Simulation summary

## monoclinic YMoN3 (010) surface in P21/m, t_film = 7.3 Å
DFT-r2SCAN results
EA: 2.86 eV

## tetragonal VCo3Ni4 (100) surface in I4/mmm, t_film = 6.9 Å
DFT-r2SCAN results
remark: doubtful
work function: 4.53 eV

## rhombohedral CdBr2 in R-3m
DFT (LDA) results
average electron effective mass: 0.22 m_e

## monoclinic HfVO4 in P21/c
DFT-PBEsol results
enthalpy of formation: -2.88 eV atom⁻¹

## CaMg5La2 in C2/m, neutral La vacancy, 32-atom cell, from the pure elements
DFT-PBEsol results
formation enthalpy: 1.77 eV

## tetragonal LaCu2Bi2S2O4 in I4/mmm, neutral sulfur-site vacancy, calculated in a cell of 33 atoms
HSE06+D3(BJ) results
density of states N(E) averaged over approximately E_F ± 0.4 eV: 0.150 states/eV per atom

## A15 Mo3Sn in Pm-3n, manganese incorporated on the molybdenum sublattice, site fraction 1/24
DFT-PBEsol results
remark: doubtful
net spin magnetic moment per cell: 1.802 μ_B

## Mg4Zn3O7 in Imm2
DFT-PBEsol results
incompressibility: 170 GPa